DFT results

Sc3AlInN5 (Cm) / DFT (r2SCAN) (remark: doubtful: it includes the strain energy of another functional's geometry) / enthalpy of mixing ΔH_mix from the C2/m end members Sc3In2N5 and Sc3Al2N5 27.92 meV/atom
HfSiZrTiO8 (Pmm2, no. 25) / DFT-PBE / harmonic mean of the directional hole effective masses 2.234 m_0